Calculated properties

[r2SCAN+rVV10] amorphous SiO2 surface with an OH density of 4.1 nm⁻², reaction O-H* + Ru(tmm)(CO)3 → O-Ru(CO)3(tmm·H)* (Ru(tmm)(CO)3 = tricarbonyl(trimethylenemethane)ruthenium) at a full inhibitor layer of phenylphosphonic acid (bound by PhPO3H2 + OH* → PC6H6O3* + H2O; 3.4 per nm²), less one molecule per cell,, simulation cell cross-section 1.45 nm² (remark: one patch of a glass that a learned potential made; the slab has a lower form): Bader net atomic charge of the reacting O at the saddle point = -1.51 e, Bader net atomic charge of the reacting H at the saddle point = 0.37 e, Bader net atomic charge of the reacting Ru at the saddle point = 0.95 e, Bader net atomic charge of the reacting C at the saddle point = -0.29 e
[r2SCAN+rVV10] amorphous Al2O3 surface with an OH density of 7.2 nm⁻², reaction O-H* + InMe3 → O-InMe2* + CH4 (InMe3 = trimethylindium) at a full inhibitor layer of aniline (bound by aniline + OH* → C6H6N* + H2O; 4.5 per nm²), less one molecule per cell,, simulation cell cross-section 1.11 nm² (remark: one patch of a glass that a learned potential made; the slab has a lower form): Bader net atomic charge of the reacting O at the saddle point = -1.50 e, Bader net atomic charge of the reacting H at the saddle point = 0.48 e, Bader net atomic charge of the reacting In at the saddle point = 1.44 e, Bader net atomic charge of the reacting C at the saddle point = -0.65 e
[r2SCAN+rVV10] amorphous HfO2 surface with an OH density of 6.7 nm⁻², reaction Hf(NMe2)4 → HfC8H24N4(H)* (in which the surface's O-H bond parts, with what it took from the surface in brackets; Hf(NMe2)4 = tetrakis(dimethylamido)hafnium) at a full inhibitor layer of (dimethylamino)dimethyl(3,3,3-trifluoropropyl)silane (bound by SiMe2(C2H4CF3)(NMe2) + H* → SiC5H10F3* + C2H7N; 1.7 per nm²), simulation cell cross-section 1.19 nm² (remark: one patch of a glass that a learned potential made): Bader net atomic charge of the reacting O at the saddle point = -1.32 e, Bader net atomic charge of the reacting H at the saddle point = 0.57 e, Bader net atomic charge of the reacting N at the saddle point = -1.18 e
[r2SCAN+rVV10] TiN(111) with a full monolayer of O at the next-layer N lattice sites and 1/3 ML H bonded to O, reaction Ru(C6H6)(chd) → Ru(C6H6)* + chd (Ru(C6H6)(chd) = (benzene)(1,3-cyclohexadiene)ruthenium), simulation cell cross-section 0.93 nm² (remark: crowded by its periodic images; its electronic state is in doubt): Bader net atomic charge of the reacting O at the saddle point = -1.29 e, Bader net atomic charge of the reacting Ru at the saddle point = 0.68 e
[r2SCAN+rVV10] clean (0001) surface of ruthenium, reaction [C4H11O3Si]H* + HfCl4 → [C4H11O3Si]HfCl3* + HCl at a full inhibitor layer of butyltrihydroxysilane (bound by Si(nBu)(OH)3 → SiC4H11O3* + ½ H2; 5.1 per nm²), simulation cell cross-section 1.57 nm²: Bader net atomic charge of the reacting O at the saddle point = -1.49 e, Bader net atomic charge of the reacting H at the saddle point = 0.40 e, Bader net atomic charge of the reacting Hf at the saddle point = 2.49 e, Bader net atomic charge of the reacting Cl at the saddle point = -0.40 e